Calculated properties

formula  space group  theory  magnetic moment [μB per atom]
Hf2NbAl  P4/mmm, #123  r2SCAN  0.00